rev-vdW-DF2//PBE0-D3(BJ) gives the gas-phase reaction Al(N(CH3)2)2(hfac) → Al(N(CH3)2)(hfac) + N(CH3)2 (hfac: hexafluoroacetylacetonate) (remark: not checked against measurements) a ΔHr(T = 298 K) of 286.0 kJ/mol.
PBEsol predicts that polar orthorhombic (Pca21) ZrO₂ with Ge on 6.25% of the cation sites (zero stress, single Zr₃₀Ge₂O₆₄ SQS cell, homogeneous polarization switching with polar and spacer layers interchanged) (remark: the same calculation in r2SCAN+rVV10 missed its lab check; real films switch at far lower fields) has a forward-switching intrinsic Ec, from the steepest gradient of the energy–polarization path of 6.1 MV/cm and a theoretical intrinsic coercivity from the steepest slope of the polarization-reversal path, backward of 6.1 MV/cm.